Computed values

- ordered Ga0.125Al0.875N in Cm, No. 8, Mo interstitial defect (Mo_i), an ordered alloy: r2SCAN with HSE06 band edges (remark: a lower state may be missing; less sure for a partly filled d or f shell; an unsure finite-size correction; the host's gap may be too narrow) transition level above valence band (+3/+2) 1.88 eV, transition level below conduction band (+3/+2) 3.35 eV, transition level above valence band (+2/+1) 2.75 eV, transition level below conduction band (+2/+1) 2.47 eV
- rutile MgF2 in P42/mnm, No. 136, In dopant on a Mg site (In_Mg): DD-RSH-CAM (remark: the host's gap may be too wide; this method missed its lab check) transition level above valence band (+1/-1) 10.39 eV, transition level below conduction band (+1/-1) 3.82 eV
- free-standing 1T-HfS2 monolayer with I at the S site: r2SCAN+rVV10 (remark: a shallow level, mostly set by the cell's size; depends on the cell's size; such values missed their lab check) transition level above valence band (+1/0) 1.38 eV, transition level below conduction band (+1/0) 0.25 eV, transition level relative to the vacuum level (+1/0) -5.33 eV
- sapphire (Al2O3), Ru interstitial defect (Ru_i), net spin 0 μB at charge +2 and 1 μB at charge +1: DD-r2SCAN transition level above valence band (+2/+1) 6.40 eV, transition level below conduction band (+2/+1) 3.75 eV